Simulation summary

Calculations on formation of cyclo[CH$_2$CH$_2$CHCHCH$_2$CHCHCH]* and O* from cyclo[CH(O)CH$_2$CHCHCHCH$_2$CH$_2$CH]* on the Cu(111) facet with harmonic transition-state theory on RPBE//rev-vdW-DF2 yield a log10(k$_f$/s⁻¹) at 200 °C of 4.8, a log10(k$_f$/s⁻¹) at 300 °C of 6.3, a log10(k$_f$/s⁻¹) at 400 °C of 7.4 and a log10 of the backward rate constant in site⁻¹ s⁻¹ at 300 °C and unit coverages of -0.6. Calculations on the gas-phase reaction Si(CH3)3(N(CH3)2) + Si(CH3)(OSiH3)3 → Si(CH3)4 + Si(OSiH3)3(N(CH3)2) (second reactant: a molecular model of a methyl; surface modeled: a low-k organosilicate) with ωB97M-V//ωB97X-D3(BJ) yield an Eckart tunnelling correction κ for the highest-energy TS at 100 °C of 1, an Eckart tunnelling correction κ for the highest-energy TS at 200 °C of 1, an Eckart tunnelling correction κ for the highest-energy TS at 300 °C of 1 and an Eckart tunnelling correction κ for the highest-energy TS at 400 °C of 1. Calculations on gaseous Ru(CO)(CNMe)⁺ (doublet, cation of: carbonyl(methyl isocyanide)ruthenium) with PBE0-D3(BJ)//ωB97X-D3(BJ) yield a quartet–doublet electronic energy gap (E$_Q$ − E$_D$) of 0.26 eV. Calculations on an In atom (with a share of the trapped electrons; neighbours O at 2.13, 2.17 and 2.20 Å; nearest metal Zn at 2.58 Å; 2.58 Å from the defect) at interstitial H (charge -1; as a hydroxyl; nearest metals Ga at 2.4 Å, Zn at 2.5 Å, Zn at 2.5 Å, In at 2.6 Å and In at 3.1 Å) in low-density non-crystalline InGaZnO$_4$ (mass density 5.24 g/cm³) with r2SCAN (remark: a learned potential made the glass; metals trap two of the electrons, and in HSE06 such forms are almost never as stable as charge +1; includes a lasting rearrangement of the glass) yield a sphere-projected s population difference for the same atom (defective minus defect-free) of 0.16. With r²SCAN-D4//ωB97X-D3(BJ), we obtain for the gas-phase dissociation Ta(tBu)F4 → TaF4 + tBu (remark: not checked against measurements) a bond dissociation energy at 0 K of 2.47 eV. With PBEsol, we obtain for the band of the O-H stretch of OH bonded to Si (one mode per cell) at the reacting site before the step O-H* + HfCl4 → O-HfCl3* + HCl on dried amorphous SiO$_2$ with strained, exposed Si sites and 1.4 free OH/nm² (1.5 nm² surface cell) (remark: not checked against measurements; one small patch, and a learned potential made the glass; rough, from few k-points) an IR intensity per cell summed over both in-plane directions of 100 km/mol. Calculations on a surface O atom (bonded to 2 Si of the adsorbate; 1.3 Å above the adsorbate-free surface's top heavy atom) beside reacted Si2H6 (split into HOSi (with O from the slab, on Ir), 4 × H (on Ir) and SiH (on Ir and O)) on 0.25 ML O(fcc)/Ir(111)-(2×2) (coverage 0.98 × 10¹⁴ cm⁻²) with r²SCAN on r²SCAN+rVV10 geometries (remark: other products may be lower) yield a ground-state Bader charge of O of -1.58 e and a Bader charge of O with the core hole (hole charge included) of -0.97 e. With CCSD(T)//ωB97X-D3(BJ), we obtain for the dissociative attachment process e + SbCl$_2$Br → Cl⁻ + SbClBr in the gas phase (remark: not checked against measurements) a thermodynamic energy threshold E$_{thr}$ at 0 K of -0.21 eV.